Sb diffusion in bulk hcp Ru was studied in r²SCAN (remark: this method missed its lab check), where its migration barrier of the Sb_Ru–V_Ru complex equals 2.58 eV.